Crystal  System  Theory  Remark  Result
monoclinic ZrO₂, space group P21/c, with Ge substituted on 3.12% of the cation sublattice  stress-free, one quasi-random Zr31GeO64 cell  r2SCAN+rVV10  -  Ge effective coordination number 5.6; average bond distance of Ge to its bonded neighbors 1.931 Å; Zr effective coordination number 6.6; average bond distance of Zr to its bonded neighbors 2.138 Å; O effective coordination number 3.4; average bond distance of O to its bonded neighbors 2.131 Å
TiO₂/GeO₂ superlattice (rutile phase, (100) stacking)  5 and 1 cation planes in turn, stress-free, space group P2/m  r2SCAN+rVV10  not checked against measurements  effective coordination number (ECoN) of Ge 6; largest deviation of Ge from its ideal lattice site 0.00 Å; largest deviation of O from its ideal lattice site 0.08 Å
P42/nmc Hf₀.₅Zr₀.₅O₂ containing 6.25 cation% Ge and non-compensating O vacancies on 1.56% of the O sublattice  stress-free, one quasi-random Hf15Zr15Ge2O63 cell  r2SCAN+rVV10  the tetragonal cell is distorted, and is tetragonal only on average  Ge effective coordination number 3.5; average bond distance of Ge to its bonded neighbors 1.862 Å; Hf effective coordination number 6.4; average bond distance of Hf to its bonded neighbors 2.124 Å; Zr effective coordination number 6.5; average bond distance of Zr to its bonded neighbors 2.141 Å
monoclinic ZrO₂, space group P21/c, with Ge substituted on 6.25% of the cation sublattice  clamped to the polar phase's (111) plane at 0% biaxial strain, in its own lowest orientation, one quasi-random Zr30Ge2O64 cell  r2SCAN+rVV10  the monoclinic phase is strongly distorted  Ge effective coordination number 5.2; average bond distance of Ge to its bonded neighbors 1.904 Å; Zr effective coordination number 6.1; average bond distance of Zr to its bonded neighbors 2.125 Å; O effective coordination number 3.0; average bond distance of O to its bonded neighbors 2.107 Å
a (100) superlattice of rutile TiO2 and GeO2  1 and 1 cation planes in turn, stress-free, space group Cmmm  r2SCAN+rVV10  not checked against measurements  effective coordination number (ECoN) of Ge 6; largest deviation of Ge from its ideal lattice site 0.00 Å; largest deviation of O from its ideal lattice site 0.03 Å
orthorhombic Pbca (antipolar) Hf₀.₅Zr₀.₅O₂ doped with Ge at a 3.12% cation-site fraction and made O-deficient by uncompensated vacancies on 1.56% of O sites  stress-free, one quasi-random Zr16Hf15GeO63 cell  r2SCAN+rVV10  -  Ge effective coordination number 3.4; average bond distance of Ge to its bonded neighbors 2.022 Å; Hf effective coordination number 6.7; average bond distance of Hf to its bonded neighbors 2.128 Å; Zr effective coordination number 6.8; average bond distance of Zr to its bonded neighbors 2.148 Å
antipolar orthorhombic (Pbca) ZrO2 with Ge on 12.5% of the cation sites, with the dopants filling adjacent cation planes in turn, normal to the polar phase's a axis  stress-free, Zr28Ge4O64 cell  r2SCAN+rVV10  -  Ge effective coordination number 4.9; average bond distance of Ge to its bonded neighbors 1.875 Å; Zr effective coordination number 6.7; average bond distance of Zr to its bonded neighbors 2.144 Å; O effective coordination number 3.1; average bond distance of O to its bonded neighbors 2.097 Å
tetragonal P42/nmc Hf₀.₅Zr₀.₅O₂ with Ge substituting 9.38% of the cations  stress-free, one quasi-random Zr15Hf14Ge3O64 cell  r2SCAN+rVV10  the tetragonal cell is distorted, and is tetragonal only on average  Ge effective coordination number 4.0; average bond distance of Ge to its bonded neighbors 1.789 Å; Hf effective coordination number 6.4; average bond distance of Hf to its bonded neighbors 2.125 Å; Zr effective coordination number 6.4; average bond distance of Zr to its bonded neighbors 2.138 Å